* neutral F atom interacting with a neutral Y atom in vacuum, lowest electronic state found, head-on collision, by centre-of-mass energy: scalar-relativistic LDA (remark: not checked against measurements) distance of closest approach r_0 at E = 1000 eV 0.4457 angstrom, distance of closest approach r_0 at E = 3000 eV 0.2914 angstrom
* an isolated pair of neutral Mo and Pb atoms, lowest electronic state found, head-on collision, by centre-of-mass energy: scalar-relativistic CCSD(T) (remark: not checked against measurements; lacks spin-orbit coupling, which matters here) distance of closest approach r_0 at E = 1 eV 2.142 angstrom, distance of closest approach r_0 at E = 3 eV 2.018 angstrom, distance of closest approach r_0 at E = 10 eV 1.809 angstrom, distance of closest approach r_0 at E = 30 eV 1.567 angstrom, distance of closest approach r_0 at E = 100 eV 1.261 angstrom